We ran HSE on a C-on-O substitution adjacent to a N-on-O substitution (C_O–N_O) in baddeleyite (ZrO2) (charge 0, spin 1/2, on the O site with 4 Zr at a mean 2.21 Å and the O site with 3 Zr at a mean 2.09 Å, about C1 symmetry, nucleus: Zr with 6 O at 2.08 to 2.21 Å and 1 C at 2.46 Å, 3.04 Å from the atom with the most spin) (remark: this charge is never the stable one; the isotropic part is numerically unsure by about 3 MHz; the isotropic part lacks core polarization) and found that its ⁹¹Zr isotropic hyperfine coupling constant is -62.5 MHz.
We ran r2SCAN on HSE06 geometries on a N-on-O substitution adjacent to a Si-on-Hf substitution (N_O–Si_Hf) in ordered Hf0.5Zr0.5O2 (No. 7) (polar orthorhombic phase, Hf and Zr in alternate (001) planes, charge 0, spin 1/2, on the O site with 2 Hf and 1 Zr at a mean 2.11 Å, about C1 symmetry, nucleus: Zr with 6 O at 2.11 to 2.31 Å and 1 N at 2.32 Å, 2.32 Å from the atom with the most spin) (remark: this charge is never the stable one; the isotropic part is numerically unsure by about 3 MHz; the isotropic part lacks core polarization; in a test radical the isotropic part was over 25% off the all-electron value) and found that its ⁹¹Zr isotropic hyperfine coupling constant is 14.5 MHz.